Computed values

NiV2N2 (space group I4/mmm); r2SCAN; largest atom-resolved magnetic moment 0.88 μB; saturation magnetic polarisation J_s 0.00 T; unsigned degree of spin polarisation at E_F 0.0 %; energy by which FM order is favored over the best competing order -52 meV per magnetic atom
Ra2Cu3O4Br2 (space group I4/mmm); r2SCAN; largest atom-resolved magnetic moment 0.58 μB; saturation magnetic polarisation J_s 0.04 T; unsigned degree of spin polarisation at E_F 51 %; energy by which FM order is favored over the best competing order -30 meV per magnetic atom
KLiMg2Bi2 (space group P4/nmm); HSEsol; calculated bandgap energy 1.18 eV
Ba₂CeZrO₆ (space group C2/m, no. 12); r2SCAN; cell volume per atom 16.0 Å3/atom
CsCr6O12 (space group I4/m); r2SCAN+U; formation energy -2.14 eV/atom
BaPoTeO6 (space group P-6c2); r2SCAN; formation energy -1.64 eV/atom
Li₂Pd₂Sn (space group R3m, no. 160), compare: mixture; PBEsol against the same mixture; E(compound) − E(competing-phase mixture) in PBEsol 18 meV/atom
terbium orthoferrite (space group R3c, no. 161); a switching path (energies and Berry phases in r2SCAN); intrinsic ferroelectric switching field E_sw 6.5 MV/cm
Cs₂NiAs₂ (space group Cmcm, no. 63); HSE06; calculated bandgap energy 1.57 eV
Eu₂H₃I (space group P3̄m1, no. 164); r2SCAN+U, with Eu²⁺ and U = 5 eV; energy position of the first unoccupied 4f state from r²SCAN+U 8.4 eV; uppermost filled 4f level position calculated with r2SCAN + Hubbard U -1.9 eV
RbCrI₃ (space group P1̄, no. 2); r2SCAN+rVV10; ρ_calc 4.31 g/cc; cohesive energy E_c 2.80 eV/atom
Cs₂NiFeO₄ (space group I4̄, no. 82); r2SCAN+U; calculated lowest direct bandgap 1.87 eV
mixed-valence perovskite CsAuBr₃; HSEsol; formation energy -0.98 eV/atom
MgTiBr₄ (space group R3̄m, no. 166); r2SCAN+rVV10; magnetic moment per atom 0.00 μB/atom
Rb2CuFeCl6 (space group I4/mmm); r2SCAN+U+rVV10; ρ_calc 3.52 g/cc
Ba3SnS4 (space group Pm-3m); r2SCAN+rVV10; ρ_calc 4.45 g/cc; formation energy ΔE_cp relative to the most competing phases 85 meV/atom; cohesive energy E_c 4.71 eV/atom
Ba₂Cu₃O₄Br₂ (space group I4/mmm, no. 139); rev-vdW-DF2; formation energy -1.54 eV/atom
C14 VBe₂ (space group P6₃/mmc, no. 194); BEEF-vdW; cell volume per atom 9.7 Å3/atom
LuBiO4 (space group R-3m); PBE; magnetic moment per atom 0.00 μB/atom
CsCaAlF₆ (space group F4̄3m, no. 216); r2SCAN; magnetic moment per atom 0.00 μB/atom
Sr2MgMn2As2O2 (space group I4/mmm), double counting: following, kelvin: 600; PBEsol+DMFT at 600 K; magnetic-ion share of the DOS at whichever edge of that gap has the smaller share 40 %
La₉Ni₂Sb₈ (space group P31m, no. 157); r2SCAN; cell volume per atom 32.9 Å3/atom
BaLaTe₂ (space group P6₃/mmc, no. 194); PBE; cell volume per atom 38.3 Å3/atom
KVHCl2 (space group Cmcm); r2SCAN+U+rVV10; largest atom-resolved magnetic moment 1.88 μB; saturation magnetic polarisation J_s 0.00 T; energy by which FM order is favored over the best competing order -209 meV per magnetic atom